Crystal; Case; Method; Remark; Final-state (FS) bond length of the new Ge–Cl bond [angstrom]
H-terminated Si0.5Ge0.5(100)-(2×1) (one H per dimer atom); reaction Ge-H* + SiH2Cl2 → Ge-Cl* + SiH3Cl, 1.22 nm² cell; r²SCAN+rVV10; one random arrangement of the alloy; 2.19